Calculations on oxygen-site boron (B_O) in quartz-type germanium oxide (dopant-favourable growth limit, (Δμ_B, Δμ_O) = (-2.39, -2.64) eV with respect to the elements) with r2SCAN with HSE06 band edges (remark: not checked against measurements) yield a formation energy E_f of the defect with charge +2 for a Fermi level at the top of the valence band of -1.90 eV, a formation energy E_f of the defect with charge +1 for a Fermi level at the top of the valence band of 0.07 eV, a formation energy E_f of the defect with charge -1 for a Fermi level at the top of the valence band of 8.90 eV and a midgap formation energy of 2.81 eV.

With r2SCAN with HSE06 band edges, we obtain for aluminum-site iron (Fe_Al) in ordered Sc0.125Al0.875N [Cm] (ordered alloy structure, 2a position with 4 bonds to N averaging 1.91 Å in the host, growth conditions minimizing the defect formation energy, μ − μ(element) = 0 eV for Fe and -2.23 eV for Al) (remark: the host itself is unstable; the chemical potentials are unsure; an unsure finite-size correction; not checked against measurements) a formation energy E_f of the defect with charge +3 for a Fermi level at the top of the valence band of -0.59 eV and a formation energy E_f of the defect with charge -3 for a Fermi level at the top of the valence band of 15.57 eV.